Calculated properties

Crystal & Space group & System & Method & Remark & Result \\
\hline
Rh2Se3 & Pbcn & electrons & r2SCAN + spin-orbit coupling & The undoped crystal's own electrons and holes change the coefficient by 10 μV/K or more up to 10²⁰ per cm³ at 300 K, up to 10²¹ at 600 K and up to 10²¹ at 900 K, and the second set's often at heavier doping and lower temperature too. Those values hang on the overlap, and on giving electrons and holes the same relaxation time. r2SCAN can close a real gap. HSE06 gives these bands a gap of 0.20 eV & Seebeck coefficient S at room temperature and doping concentration 1e+18 cm⁻³ -15 uV/K; Seebeck coefficient S at room temperature and doping concentration 1e+19 cm⁻³ -17 uV/K; Seebeck coefficient S at room temperature and doping concentration 1e+20 cm⁻³ -35 uV/K; Seebeck coefficient S at room temperature and doping concentration 1e+21 cm⁻³ -56 uV/K \\
monoclinic Zn$_{3}$Te$_{2}$Se & Cc & - & r2SCAN+rVV10 & - & vibrational free energy F$_{vib}$ at T = 50 K 24 meV atom⁻¹; vibrational free energy F$_{vib}$ at T = 100 K 19 meV atom⁻¹; vibrational free energy F$_{vib}$ at T = 200 K -5 meV atom⁻¹; vibrational free energy F$_{vib}$ at T = 298 K -40 meV atom⁻¹; vibrational free energy F$_{vib}$ at T = 600 K -192 meV atom⁻¹; vibrational free energy F$_{vib}$ at T = 1000 K -453 meV atom⁻¹ \\